Crystal, Space group, Case, Method, Remark, Smallest-magnitude principal value of the ²⁹Si hyperfine tensor [MHz], ²⁹Si hyperfine parameter A_2 (principal values ordered by magnitude) [MHz], ²⁹Si principal hyperfine coupling constant of largest magnitude [MHz]
elemental silicon, -, "substitutional Co dopant, charge -2, spin 3/2, about Td symmetry, nucleus: Si with 4 Si at 2.35 to 2.36 Å, 7.71 Å from the atom with the most spin, mean of 12 alike", hybrid DFT (HSE06), sensitive to the k-mesh; the isotropic part lacks core polarization, -1.20, -1.25, -1.86
4H-carborundum, -, "complex of the N interstitial and the O interstitial, 4H polytype, charge 0, spin 1/2, about Cs symmetry, nucleus: Si with 1 O at 1.81 Å, 1 N at 1.83 Å and 3 C at 1.88 to 1.92 Å, 1.83 Å from the atom with the most spin", hybrid DFT (HSE06), this charge is never the stable one; the isotropic part lacks core polarization, 19.5, 19.8, 22.3
β-trisilicon tetranitride, -, "Fe interstitial, charge 0, spin 1, about S6 symmetry, nucleus: Si with 4 N at 1.73 to 1.74 Å, 4.53 Å from the atom with the most spin, mean of 6 alike", hybrid DFT (HSE06), the isotropic part lacks core polarization, 0.31, 0.81, 1.22
α-quartz SiO2, P3221, "Al on Si's site next to C on Si's site, charge +1, spin 1, about C1 symmetry, nucleus: Si with 4 O at 1.60 to 1.66 Å, 1.66 Å from the atom with the most spin", hybrid DFT (HSE06), the isotropic part lacks core polarization, 17.9, 18.9, 19.4